| Crystal | Case | Theory | Remark | Initial-state contribution to the Zn 1s binding energy shift from the average over Zn atoms in the defect-free film [eV] | Initial-state contribution to the Zn 1s binding energy shift, referenced to the same atom with no defect present [eV] |
|---|---|---|---|---|---|
| amorphous Ga-Zn oxide (Ga:Zn = 1:5) | Zn atom (bonded to 4 O; 3.96 Å from the defect) at an O vacancy (charge 0; the missing O was bonded to 1 Ga and 2 Zn; nearest metals Zn at 1.6 Å, Zn at 1.6 Å, Ga at 2.4 Å, Zn at 2.7 Å and Zn at 2.8 Å) | r²SCAN | not checked against measurements; a learned potential made the glass; with the core hole its sign may differ | 0.42 | -0.01 |